When η-carbide-type Ti4Cu2O is calculated with DFT (r2SCAN) (remark: without LO-TO splitting), the highest optical phonon frequency at Γ is 460 cm⁻¹.

We ran DFT (r2SCAN) on FeB [Cmcm, #63] (remark: without LO-TO splitting) and found that its highest optical phonon frequency at Γ is 817 cm⁻¹.

When Ba3Y2O5F2 [I4/mmm, #139] is calculated with DFT (r2SCAN) (remark: has imaginary modes; without LO-TO splitting), the highest optical phonon frequency at Γ is 661 cm⁻¹.

When Ba2AlSbSe5 [Cmc21, #36] is calculated with r2SCAN+rVV10 (remark: without LO-TO splitting), the highest optical phonon frequency at Γ is 392 cm⁻¹.